Computed values

formula & symmetry & functional & remark & magnetic moment [μB per atom] \\
\hline
Pb3BiTe2 & I4/mmm & r2SCAN+rVV10 & - & 0.00 \\
FeCo2 & P-3m1 & DFT (r2SCAN) & - & 2.22 \\
Sr2Hg & Pnma & DFT (r2SCAN) & the magnetic order is undecided & 0.09 \\
CsAg & Pm-3m & DFT (r2SCAN) & - & 0.00 \\
RhTa13O34 & P-1 & r2SCAN+rVV10 & - & 0.00 \\
Cu4CdZnO8 & P2/c & DFT (r2SCAN) & - & 0.00 \\
Mg4InAsSe4 & R3m & DFT (r2SCAN) & - & 0.00 \\
Sc2B4O9 & C2 & DFT (r2SCAN) & - & 0.00 \\